When Na$_2$PbSiSe$_4$ (I$\bar{4}$2m, No. 121) is calculated with HSE06, the calculated band gap is 2.69 eV.

We ran PBEsol on MgAu$_2$SiSe$_4$ (I$\bar{4}$2m, No. 121) and found that its mass per unit volume is 6.452 g/cm^3, its mean NN distance is 2.417 angstrom, its a is 5.845 angstrom and its average Au-site bond length (4 nearest neighbors) is 2.576 angstrom.

We ran WC on AgPb$_2$As$_3$ (Cc, No. 9) and found that its near-Fermi-level density of states (DOS, window half-width ≈ 0.4 eV) is 0.247 states/eV per atom.

When Ni$_3$AgSn$_2$Sb (Cm, No. 8) (+1.5% biaxial strain parallel to (100)) is calculated with optB86b-vdW, the near-Fermi-level density of states (DOS, window half-width ≈ 0.2 eV) is 0.470 states/eV per atom.